Calculations on amorphous AlN (over 5 cells of 108 atoms) with r2SCAN on r2SCAN+rVV10 geometries (remark: a learned potential made the glass) yield a theoretical median Γ–Γ gap including band-tail levels of 2.74 eV.
Calculations on a-BN (sp²) (based on 5 structures with 132 atoms each) with PBE0-D3(BJ) on r2SCAN+rVV10 geometries (remark: the glass is a bond-switching model) yield a theoretical median Γ–Γ gap including band-tail levels of 4.10 eV.
Calculations on FSG (SiOF) with 7 at.% F (modeled as Si$_{36}$F$_8$O$_{68}$) (based on 5 structures with 112 atoms each) with PBE0-D3(BJ) on r2SCAN+rVV10 geometries (remark: the glass is a bond-switching model) yield a theoretical median Γ–Γ gap including band-tail levels of 8.45 eV.
Calculations on amorphous Si3N4 (over 5 cells of 112 atoms) with r2SCAN on r2SCAN+rVV10 geometries (remark: a learned potential made the glass) yield a theoretical median Γ–Γ gap including band-tail levels of 3.26 eV.
Calculations on an amorphous ZrSiO$_4$ network (based on 5 structures with 108 atoms each) with PBE0-D3(BJ) on r2SCAN+rVV10 geometries (remark: a learned potential made the glass) yield a theoretical median Γ–Γ gap including band-tail levels of 6.26 eV.
Calculations on an amorphous La$_2$O$_3$ network (based on 5 structures with 105 atoms each) with r2SCAN on r2SCAN+rVV10 geometries (remark: a learned potential made the glass) yield a theoretical median Γ–Γ gap including band-tail levels of 3.78 eV.
With r2SCAN on r2SCAN+rVV10 geometries, we obtain for an amorphous SiO$_2$ network (based on 5 structures with 108 atoms each) (remark: a learned potential made the glass) a theoretical median Γ–Γ gap including band-tail levels of 6.36 eV.
Calculations on an amorphous InGaZnO$_4$ network (based on 5 structures with 105 atoms each) with PBE0-D3(BJ) on r2SCAN+rVV10 geometries (remark: a learned potential made the glass) yield a theoretical median Γ–Γ gap including band-tail levels of 3.34 eV.